Formula & Space group & Functional & Mean atomic volume [Å3/atom] \\
\hline
La2Ni4ZnTl3 & P-4m2 & MACE-MPA-0 (machine-learned potential) & 21 \\
SiP$_4$Se$_7$ & P$\bar{3}$m1 & DFT (LDA) & 19 \\